First-principles data

Formula  Space group  Theory  Calculated energy gap [eV]
PbTiSe₃  Pnma, #62  r2SCAN+rVV10  0.31
Sr₇LaTi₂V₆O₂₄  Amm2, #38  r2SCAN  0.00